At the AM05 level, stannite Cu2CdGeSe4 (I-42m) (-0.8% uniaxial strain along [100]) shows an atomic volume of 23.5 A^3/atom.